Pa6UN12 in R-3 by r2SCAN meta-GGA → formation energy per atom -2.0 eV atom⁻¹